Calculated properties

At the PBEsol+D3(BJ) level, Cs2NaLiTeSe (I212121, orthorhombic) shows a hole conductivity effective mass (directional harmonic mean) of 0.839 m0 and a mixing energy relative to Cs2NaLiTe2 and Cs2NaLiSe2 in the P-4m2 structure of 11.57 meV atom⁻¹.

According to PET-OMAD-S (machine-learned potential), VNbGe4 (C2/m, monoclinic) has an average volume per atom of 15 Å^3/atom.

According to DFT-LDA, CaTiF5 (C2/c, monoclinic) has a largest atomic spin magnetic moment of 0.799 μ_B.

At the r²SCAN level, SrCdBiF (P4/nmm, tetragonal) (-2% uniaxial strain parallel to [110]) shows a lowest q = 0 optical phonon frequency ν_opt (minus sign if imaginary) of 42.53 cm⁻¹.